Computed values

| Formula | Case | Theory | Remark | Ratio of the Eckart tunneling-corrected to the uncorrected rate constant for the highest TS at 100 °C | Ratio of the Eckart tunneling-corrected to the uncorrected rate constant for the highest TS at 200 °C | Ratio of the Eckart tunneling-corrected to the uncorrected rate constant for the highest TS at 300 °C | Ratio of the Eckart tunneling-corrected to the uncorrected rate constant for the highest TS at 400 °C |
|---|---|---|---|---|---|---|---|
| gas-phase ligand-exchange reaction Ti(CH3)Cl3 + SiH2I2 → TiCl3I + SiH2ICH3 | - | ωB97M-V//ωB97X-D3(BJ) | - | 1 | 1 | 1 | 1 |
| gas-phase ligand-exchange reaction SiBr2(CH3)2 + Al(CH3)3 → SiBr(CH3)3 + Al(CH3)2Br | - | ωB97M-V//ωB97X-D3(BJ) | - | 1 | 1 | 1 | 1 |
| the gas-phase abstraction Ta(CH3)3Cl2 + CH3 → Ta(CH2)(CH3)2Cl2 + CH4 | - | ωB97M-V//ωB97X-D3(BJ) | - | 8 | 3.4 | 2.3 | 1.8 |
| SiH3N(CH3)2 + PH3 → PH2SiH3 + HN(CH3)2 (gas-phase protonolysis) | - | ωB97M-V//ωB97X-D3(BJ) | - | 1.1 | 1 | 1 | 1 |
| bimolecular gas-phase abstraction step H + Al(C2H5)3 → Al(C2H4)(C2H5)2 + H2 | - | ωB97M-V//ωB97X-D3(BJ) | - | 1.3 | 1.2 | 1.1 | 1.1 |
| gas-phase ligand-exchange reaction WO(CH3)3F + Al(CH3)3 → WO(CH3)4 + Al(CH3)2F | - | ωB97M-V//ωB97X-D3(BJ) | - | 1 | 1 | 1 | 1 |
| WCl5I + HI → WCl4I2 + HCl (gas-phase protonolysis) | - | ωB97M-V//ωB97X-D3(BJ) | - | 1.4 | 1.2 | 1.1 | 1.1 |
| gas-phase reaction Hf(N(CH3)2)3Cp + cyclo[NHSiH2NHSiH2] → Hf(NHSiH2NHSiH2(cyclo[CHCHCHCHCH]))(N(CH3)2)3 | second reactant: a molecular model of a silazane ring of two Si; surface modeled: silicon nitride | ωB97M-V//ωB97X-D3(BJ) | another of the model's groups binds in the highest saddle, which may lie too low | 1 | 1 | 1 | 1 |